DFT results

According to r²SCAN+rVV10, a surface Zn atom (bonded to 4 O, and to O of the adsorbate; 1.1 Å below the adsorbate-free surface's top heavy atom) beside reacted acetic acid (split into C2H3O2 (on Zn) and H (on O)) on hydroxylated wurtzite ZnO(0001) (5.6 bridging OH/nm²) (coverage 0.92 per nm²) (remark: the slab has an unscreened polarization field; other products may be lower) has a shortest bond length Zn-O of 1.99 Å, a longest bond length Zn-O of 2.26 Å and a bond length Zn-O (to the adsorbate) of 2.05 Å.

According to r²SCAN+rVV10, a surface Zn atom (bonded to 3 O, and to N of the adsorbate; 1.7 Å below the adsorbate-free surface's top heavy atom) beside intact adsorbed aniline on bare a-InGaZnO4 (coverage 0.86 per nm²) (remark: one small patch, and a learned potential made the glass) has a shortest bond length Zn-O of 1.90 Å, a longest bond length Zn-O of 2.02 Å and a bond length Zn-N (to the adsorbate) of 2.08 Å.